Computed values

PBEsol on HSE06 geometries run on diamond-cubic Ge in Fd-3m, vacancy of Ge next to interstitial H, at the measured lattice, charge -2, spin 1/2, about Cs symmetry, nucleus: Ge with 4 Ge at 2.46 to 2.54 Å, 2.54 Å from the atom with the most spin, mean of 2 alike (remark: probably depends on the cell's size; sensitive to the k-mesh; the isotropic part lacks core polarization) finished: isotropic hyperfine coupling A_iso of the ⁷³Ge nucleus = -19.5 MHz, anisotropic ⁷³Ge hyperfine coupling constant b (A∥ = a + 2b) = -2.57 MHz